DFT results

According to r²SCAN ΔSCF on r²SCAN+rVV10 geometries, a surface Hf atom (bonded to 6 O, and to O of the adsorbate; 1.9 Å below the adsorbate-free surface's top heavy atom; one of 2 alike) beside the adsorbed product of the step Cr(CO)6 → Cr(CO)5* + CO on hydroxylated (-111) surface of monoclinic HfO2 with 2.3 terminal and 2.3 bridging OH groups per nm² (θ = 0.76 nm⁻²) (remark: its lab check passed, but had no case like this; the product may have lower forms; less sure for a transition metal in a compound) has an initial-state Hf 4f7/2 chemical shift referenced to the substrate signal of 0.13 eV.